{"formula": "theta-alumina", "sg": "C2/m, #12", "case": "(100)-oriented surface, 11.6 Å thick layer", "xc": "WC", "remark": "doubtful: it includes the strain energy of another functional's geometry", "surface energy σ [J m-2]": 0.99, "experiment": "Al2O3 (phase not stated): mean surface energy = 0.905 J/m² (polycrystal)"}